DFT results

compound	system	theory	remark	result
Si dangling bond (backed by three C) with added NH2 near the interface of nitrided SiO2 on the polar faces of 4H-SiC	d = 0.7 Å into 4H-SiC, interface 1, 4H-SiC (0001) (Si face)/nitrided SiO$_2$	HSE06	one site in one model; the passivant also bonds to other atoms; its rebonding leaves an atom further out short of a bond; its depth differs with its charge	net spin moment (charge state +2) 0.00 μB
an O vacancy near the interface of orthorhombic HfO2(100) on amorphous SiO2	3.0 Å into the orthorhombic HfO2 from interface 2, at a site bonded to 4 Hf	HSE06	one site in one model	net spin moment (charge state -1) 1 μB; shortest distance across the vacancy, Hf-Hf (charge state -1) 3.35 Å; largest Hirshfeld spin of one atom, on Hf (charge state -1) 0.24 μB
Ga substituting for As near the interface of Al$_2$O$_3$ with the cation-terminated In$_{0.5}$Ga$_{0.5}$As(001) surface	4.7 Å deep in In$_{0.5}$Ga$_{0.5}$As from its bottom cation-terminated (001) interface with Al$_2$O$_3$ (interface 2), site with 2 Ga and 2 In nearest neighbors	HSE06	one site in one model	net spin moment (charge state -2) 0.00 μB; length of the Ga atom's shortest bond, to Ga (charge state -2) 2.402 Å; intrinsic atomic orbital (IAO) charge of the Ga atom (charge state -2) -0.44 e
interfacial O vacancy in the SiO$_2$/Si(001) model 3	a-SiO$_2$ side, 1.8 Å from interface 1, site with 2 Si nearest neighbors	HSE06	one site in one model	net spin moment (charge state 0) 0.00 μB; shortest distance across the vacancy, Si-Si (charge state 0) 2.37 Å